Calculated properties

AlCaSiN3 [Cc, monoclinic] by PBEsol, at the ground state's structure → estimated energy separation from the Ce³⁺ 5d state to the conduction band minimum 0.94 eV